First-principles data

MoIn2O6 (space group P321) by r²SCAN → ε∞ (r2SCAN) 5.59
Ca2Rh2Al (space group Immm) by r²SCAN → ΔEf -0.67 eV per atom